Calculated properties

Calculations on MoSe2 (Pa-3, no. 205) with HSE06 hybrid DFT yield a calculated band gap of 0.00 eV. Experimentally, MoSe2 (2H, P63/mmc) has a band gap of 1.1 eV (bulk, indirect). With vdW-DF, we obtain for Sr2PbB3P3O15 (C2, no. 5) (+3% strain along [100], no Poisson relaxation) a calculated band gap of 4.85 eV. Calculations on Nb4MoSi3C8 (P3m1, no. 156) ((0001) plane strained biaxially by +1.6%, remaining dimensions unchanged) with SOGGA yield a calculated band gap of 0.00 eV. Calculations on Nb8Co4SnSb3 (Cm) (-3.6% biaxial strain in the (100) plane) with DFT (PBEsol) yield a calculated band gap of 0.00 eV. Calculations on ZrTi2Pt3Si3 (P3m1, no. 156) ((0001) plane strained biaxially by +2%, remaining dimensions unchanged) with DFT (PBEsol) yield a calculated band gap of 0.91 eV. Calculations on Ge2SnSiO8 (Imm2) with HSE06@PBE yield a calculated band gap of 3.73 eV. Calculations on GeSb4S7 (P-3m1, no. 164) ((0001) plane strained biaxially by +1.5%, remaining dimensions unchanged) with r2SCAN0 yield a calculated band gap of 1.56 eV. Calculations on HfPbSi2O8 (P3) with DFT-LDA yield a calculated band gap of 1.78 eV.